Computed values

When the Σ25 (710)[001] symmetric tilt grain boundary in fcc Rh is calculated with DFT-r2SCAN, the shortest Rh-Rh distance is 2.31 Å.